## Sc4InSeS2 (space group P2/m)
HSE06 results
computed energy gap: 0.00 eV